Calculated properties

Within the Wannier-Mott model (on r2SCAN's masses and permittivity), Ca3SiH2 (Cmcm) is found to have a Wannier-Mott exciton radius of 28.8 Å and an exciton binding energy E_b (Wannier–Mott model) of 0.024 eV.
LuAg3Sc2S6 (P-31m) was studied in r2SCAN+rVV10, where its net magnetization equals 0.00 Bohr magnetons per atom.
cubic BaSrCaSeO6 (F-43m, no. 216) was studied in r2SCAN with independent particles and HSE06's gap, where its independent-particle electronic dielectric constant equals 3.56, its Abbe number equals 49.8, its polarization-dependent absorption edge shift equals 0.00 eV and its α(589 nm) equals 0.00 per μm.
Within r2SCAN+rVV10, triclinic magnesium pyrosulfate (MgS2O7) (P-1, no. 2) is found to have a mean atomic volume of 13.1 Å^3/atom.
vacancy-ordered double perovskite Rb2HfBr6 was studied in HSE, where its calculated minimum direct energy gap equals 4.27 eV.
Within r2SCAN+rVV10, Na2HgI4 (I-42m) is found to have a net magnetization of 0.00 Bohr magnetons per atom.
orthorhombic CaAg2Cl4 (Cmmm, no. 65) was studied in r2SCAN+rVV10, where its maximum Brillouin figure of merit n⁷p²/(ρv) equals 616.1 10⁻⁹ m² s/kg, its pressure coefficient of the mean refractive index equals 22.50 10⁻³ per GPa, its largest stress-optical coefficient equals 28.52 per TPa and its maximum acousto-optic figure of merit M_2 for longitudinal waves equals 31.1 10⁻¹⁵ s³/kg.
tetragonal Ca3CuH8 (P4/mmm, no. 123) was studied in r²SCAN, where its formation energy from the elements equals -0.48 eV/atom.
tetragonal CaTcSi (P4/nmm, no. 129) was studied in r2SCAN+rVV10, where its theoretical density equals 4.53 g/cm^3, its formation energy with respect to competing phases equals 82 meV/atom, its cohesive energy (E_coh) equals 4.98 eV/atom and its density of states at the Fermi energy equals 0.52 per eV per atom.
rock-salt neodymium nitride was studied in r2SCAN+rVV10 (remark: 4f moments left out), where its net magnetization equals 0.00 Bohr magnetons per atom. In the lab, NdN (Fm-3m) shows a saturation moment per atom of 1.55 μB (NaCl type, 0 K).
Within r2SCAN+rVV10, Cs2Sn2O3 (I213) is found to have a hole effective mass in the heaviest direction of 0.37 m_e, a separation ΔE between the top valence band and the next lower band at the hole band edge of 1.52 eV, a minimum energy separation to the next conduction band for states near the CBM of 0.00 eV, a minimum energy spacing between the highest and second-highest valence bands near the band edge of 1.35 eV, a splitting between the spin-up and spin-down conduction band minima of 0.00 eV and a splitting between the spin-up and spin-down valence band maxima of 0.00 eV.
RaHfS3 (I4/mcm) was studied in r2SCAN, of the electrons alone, at long wavelengths, where its birefringence Δn equals 0.017 and its refractive index n equals 2.787.
Within r²SCAN, rhombohedral ScRh3H3 (R3m, no. 160) (remark: the magnetic order is undecided) is found to have a maximum on-site magnetic moment of 0.11 μ_B, a μ_0M of 0.07 T, a Fermi-level spin polarization magnitude of 5 % and an energy gain of the FM state over the most stable alternative spin configuration of 2 meV per magnetic atom.
Within r2SCAN+rVV10, PbTe (P63/mmc) is found to have a calculated band gap of 0.88 eV. Experiment gives PbTe (phase not stated) a band gap of 0.31 eV (300 K, at L point).
orthorhombic CdInCl3 (Pnma, no. 62) was studied in HSE06+D3, where its mean atomic volume equals 28.3 Å^3/atom.
Within r²SCAN, orthorhombic Pb2WO4F2 (Aea2, no. 41) is found to have a formation energy from the elements of -2.23 eV/atom.
cubic Pa7As (Fm-3m, no. 225) was studied in PET-OMat, quasi-harmonic to first order, on a structure that the potential relaxed and DFT didn't, where its MLIP-predicted CLTE at room temperature, averaged over the three axes equals 1.7 ×10⁻⁶ K⁻¹, its average coefficient of linear thermal expansion between 300 and 1000 K from a machine-learned interatomic potential equals 1.7 ×10⁻⁶ K⁻¹, its Grüneisen parameter γ at room temperature (MLIP) equals 0.28, its constant-volume temperature derivative of pressure at room temperature from a machine-learned force field equals 0.48 MPa/K, its a-axis CTE at room temperature (MLIP) equals 1.7 ×10⁻⁶ K⁻¹ and its linear thermal expansion coefficient along the b axis at room temperature from a machine-learned potential equals 1.7 ×10⁻⁶ K⁻¹.
hexagonal strontium fluorochloride (SrClF) (P-62m, no. 189) was studied in r²SCAN, where its theoretical density equals 4.04 g/cm^3, its formation energy with respect to competing phases equals 123 meV/atom and its cohesive energy (E_coh) equals 4.81 eV/atom.
Within r2SCAN+rVV10, PrBr3 (P63/m) (remark: 4f levels left out) is found to have a calculated band gap of 3.86 eV.
tetragonal Rb3LuF6 (I4/mmm, no. 139) was studied in HSE, where its calculated band gap equals 6.75 eV.
Within HSE06, of the electrons alone, at long wavelengths, Ba2B3S6Br (P-1) is found to have a birefringence Δn of 0.318 and a refractive index n of 1.932.
Within r2SCAN+rVV10, Pb3SnTe4 (R-3m) is found to have a net magnetization of 0.00 Bohr magnetons per atom.
cubic Ba2ZrTiO6 (Fm-3m, no. 225) was studied in r²SCAN, where its ε_∞ equals 5.13, its lowest optic-mode frequency ω_opt,min equals 120 cm^-1, its maximum zone-center phonon frequency with LO-TO splitting equals 779 cm^-1, its greatest of the three principal refractive indices equals 2.26 and its max. principal BEC of Zr equals 6.61 e.
Within HSE, monoclinic KB2F7 (Pc, no. 7) is found to have a calculated band gap of 10.76 eV.
Within r2SCAN+rVV10, averaged at 300 K, Ag3TeI (Pmm2) is found to have a mean hole effective mass m_h* of 0.59 m_e.
Within r²SCAN, hexagonal Os6B7H (P63/mmc, no. 194) is found to have a theoretical density of 15.25 g/cm^3, a cohesive energy (E_coh) of 6.92 eV/atom and a density of states at the Fermi energy of 0.239 per eV per atom.
orthorhombic BaAuInSb (Cmcm, no. 63) was studied in GGA-PBEsol, where its logarithmic average phonon frequency ω_log equals 6.3 meV, its London penetration depth λ_L in the clean limit equals 74 nm, its intrinsic coherence length ξ_0 equals 214 nm, its relative spread of the superconducting gap Δ_k across the Fermi surface equals 83 % and its λ⟨ω²⟩ equals 57 meV².
rhombohedral CsRh3PbS2 (R-3m, no. 166) was studied in GGA-PBEsol, where its formation energy from the elements equals -0.35 eV/atom.
Within r2SCAN+rVV10 with independent particles and HSE06's gap, at long wavelengths, orthorhombic NaCuS (Cmcm, no. 63) is found to have a long-wavelength birefringence in the independent-particle approximation of 0.285 and an independent-particle refractive index in the long-wavelength limit of 2.24.
Within r²SCAN, rhombohedral NaBiTeS (R3m, no. 160) is found to have a theoretical density of 5.77 g/cm^3, a formation energy with respect to competing phases of 21 meV/atom and a cohesive energy (E_coh) of 2.88 eV/atom.
Mo2AlSi3 (P4mm) was studied in r²SCAN, where its line resistivity at 8 nm linewidth and 300 K (square cross-section, r2SCAN) equals 45.2 micro-ohm cm.
Within HSE, tetragonal CdAu2O4 (I41/a, no. 88) is found to have a calculated band gap of 2.97 eV.